First-principles data

At the r2SCAN+rVV10 level, TiN(111), with a full layer of NH in the places of the next N (remark: an idealized termination) shows a surface d-band centre of Ti, referenced to the Fermi energy of 1.07 eV.